First-principles data

DFT (r2SCAN) gives arsenic vacancy (V_As) in the vicinity of the HfO₂/GaAs(110) interface (5.0 Å into the GaAs from interface 1, the upper (110) face of GaAs against HfO₂, site bonded to 4 Ga) (remark: one site in one model; shallow levels aren't counted; the defect moves or rebonds away from this site) a lowest-energy charge state with the Fermi level at the GaAs valence band edge of 1 e and a thermodynamically stable charge state at EF = E_CBM in GaAs of -3 e.